crystal  functional  shortest bond from adsorbate O to surface Mo [Å]  shortest bond from adsorbate Si to surface Mo [Å]  shortest bond from adsorbate H to surface Mo [Å]  O-H bond length within the adsorbate [Å]  O-Si bond length within the adsorbate [Å]  longest Si-H bond length within the adsorbate [Å]
SiH$_3$OH/Mo(111) adsorption system  rev-vdW-DF2  2.25  2.50  1.86  0.97  1.76  1.81